Calculated properties

Within HSE06 hybrid DFT, In replacing Nb (In_Nb) in a sheet of niobium oxydibromide (NbOBr₂) (substituted fraction x = 1/8) is found to have a computed widest gap near the Fermi level of 1.108 eV and a computed gap between filled and empty levels of 1.108 eV. Cd replacing Ni (Cd_Ni) in 2H-barium nickel trioxide (P6₃/mmc) (substituted fraction x = 1/6) was studied in r2SCAN+rVV10, where its computed widest gap near the Fermi level equals 1.325 eV and its computed gap between filled and empty levels equals 0.242 eV. Within r2SCAN+D3(BJ)-ATM, Sn replacing In (Sn_In) (site 1 of 5) in triclinic AlIn₅P₂As₄ (P1) (substituted fraction x = 1/15) is found to have a computed widest gap near the Fermi level of 0.624 eV and a computed gap between filled and empty levels of 0.000 eV. In the lab, undoped Sc2S3 (Fddd) shows a band gap of 2.78 eV. I replacing S (I_S) (site 2 of 6) in triclinic discandium trisulfide (Sc₂S₃) (P1̄) (substituted fraction x = 1/24) was studied in r2SCAN meta-GGA, where its computed widest gap near the Fermi level equals 1.662 eV and its computed gap between filled and empty levels equals 0.000 eV. Lu replacing Sc (Lu_Sc) in rhombohedral CrScS₃ (R3̄) (substituted fraction x = 1/6) was studied in DD-r2SCANH, where its computed widest gap near the Fermi level equals 1.645 eV, its computed gap between filled and empty levels equals 1.645 eV, its net spin moment of the cell equals 18 μB and its largest spin moment on one atom equals 2.927 μB. Within rVV10, a neutral Cl monovacancy (V_Cl) in monoclinic Tl₃SCl (C2/m) (supercell of 30 atoms) is found to have a computed widest gap near the Fermi level of 0.304 eV and a computed gap between filled and empty levels of 0.000 eV. Within HSE06 hybrid DFT, a neutral Mg vacancy in MgZnSSe (P63mc) (32-atom cell) (remark: doubtful: the moment doesn't fit the electron count, so bands are partly filled on this k-mesh) is found to have a computed widest gap near the Fermi level of 2.570 eV, a computed gap between filled and empty levels of 0.000 eV, a net spin moment of the cell of 1 μB and a largest spin moment on one atom of 0.249 μB. A neutral O monovacancy (V_O) (site 3 of 3) in monoclinic KH₃Cu₂P₂O₈F₂ (C2/m) (supercell of 36 atoms) was studied in HSE06 hybrid DFT (remark: doubtful), where its computed widest gap near the Fermi level equals 2.877 eV.